DFT results

crystal  case  method  remark  frozen-geometry removal energy E_rem of neutral Cl [eV]
hydroxylated monoclinic HfO2(001), with 7.6 bridging OH per nm², then modified (OH replaced by Cl: 0.9 per nm²)  recoil ejection of Cl from the surface, kick along the outward normal to the Cl atom, which has 2 Cl-Hf bonds to the surface and is outermost, 1.06 nm² cell at 0 K  r2SCAN meta-GGA  not checked against measurements  5.33